Computed values

crystal & case & method & result \\
\hline
gaseous TiCl(NH2)⁺ & doublet, cation of: amidochlorotitanium & ωB97X-D3(BJ) & q$_{Hirshfeld}$(Ti) 1.01 e; q$_{Hirshfeld}$(Cl) -0.06 e; net Hirshfeld charge on the amido (NH2) group 0.05 e; Hirshfeld ρ$_{s}$(Ti) 1.03; Hirshfeld ρ$_{s}$(Cl) 0.01; Hirshfeld spin on NH2 -0.03 \\
gaseous TiCl3(OCH2CF3)⁻ & doublet, anion of: trichloro(2,2,2-trifluoroethoxo)titanium & ωB97X-D3(BJ) & q$_{Hirshfeld}$(Ti) 0.34 e; minimum Hirshfeld atomic charge q(Cl) -0.34 e; most positive chlorine Hirshfeld atomic charge -0.32 e; Hirshfeld charge on the 2,2,2-trifluoroethoxo ligand -0.35 e; Hirshfeld ρ$_{s}$(Ti) 0.90; lowest Hirshfeld spin population on a single Cl atom 0.02 \\
gaseous TiMe⁺ & triplet, cation of: methyltitanium & ωB97X-D3(BJ) & q$_{Hirshfeld}$(Ti) 1.08 e; Hirshfeld charge of the methyl ligand -0.08 e; Hirshfeld ρ$_{s}$(Ti) 2.00; methyl Hirshfeld spin population 0.01 \\
gaseous TiCl3(NC4H8) & name: trichloro(pyrrolidino)titanium & ωB97X-D3(BJ) & q$_{Hirshfeld}$(Ti) 0.43 e; minimum Hirshfeld atomic charge q(Cl) -0.19 e; most positive chlorine Hirshfeld atomic charge -0.15 e; Hirshfeld charge on the pyrrolidino ligand 0.08 e \\
gaseous TiCl3(NH2)⁻ & doublet, anion of: amidotrichlorotitanium & ωB97X-D3(BJ) & q$_{Hirshfeld}$(Ti) 0.28 e; Hirshfeld net atomic charge on each chlorine -0.35 e; net Hirshfeld charge on the amido (NH2) group -0.22 e; Hirshfeld ρ$_{s}$(Ti) 0.90; Hirshfeld atomic spin population of each Cl 0.03; Hirshfeld spin on NH2 0.02 \\
gaseous Ti(SH)4⁺ & doublet, cation of: tetrakis(sulfanyl)titanium & ωB97X-D3(BJ) & q$_{Hirshfeld}$(Ti) 0.41 e; least positive Hirshfeld charge on one sulfanyl ligand 0.08 e; most positive Hirshfeld charge on one sulfanyl ligand 0.21 e; Hirshfeld ρ$_{s}$(Ti) -0.05; lowest Hirshfeld spin population on one sulfanyl ligand 0.02; highest Hirshfeld spin population on one sulfanyl ligand 0.51 \\
gaseous TiCl3(OH)⁺ & doublet, cation of: trichloro(hydroxo)titanium & ωB97X-D3(BJ) & q$_{Hirshfeld}$(Ti) 0.67 e; minimum Hirshfeld atomic charge q(Cl) 0.02 e; most positive chlorine Hirshfeld atomic charge 0.15 e; charge on the hydroxy group from Hirshfeld population analysis 0.02 e; Hirshfeld ρ$_{s}$(Ti) -0.02; lowest Hirshfeld spin population on a single Cl atom 0.01 \\
gaseous TiH3Cl & name: chlorotrihydridotitanium & ωB97X-D3(BJ) & q$_{Hirshfeld}$(Ti) 0.52 e; Hirshfeld net atomic charge on each hydrogen -0.13 e; q$_{Hirshfeld}$(Cl) -0.13 e \\